DFT results

Task: estimate the r2SCAN+rVV10 result for the band of the O-H stretch of hydrogen-bonded OH bonded to Si (one mode per cell) at the reacting site after the step Hf-O-H* + SiH3(NiPr2) → Hf-O-SiH3* + HNiPr2 (earlier: HfCl4 binds at O-H and loses Cl as HCl, then H2O replaces the grafted group's Cl with OH, releasing HCl (three times)) on low-cristobalite SiO<sub>2</sub>(101) (single-silanol coverage: 4.9 nm⁻²) (in-plane cell area of 1.6 nm²) (remark: the product may have lower forms).
Answer: mean internuclear distance r of the bonds taking part in the stretch 0.980 angstrom, bond-parallel Cartesian force constant k<sub>∥</sub> between the two bonded atoms 40.8 eV/Å² and H-bond length d(H···O) 1.80 angstrom